Calculated properties

According to r²SCAN, antimony interstitial in amorphous Si$_3$N$_4$ (total charge 0, sample mean over the set of cells) (remark: a learned potential made the glass; charge or spin leaves the guest in some cells; the guest binds to a flaw of the glass in some cells) has a Bader charge of Sb in the initial state of the migration of 0.71 e.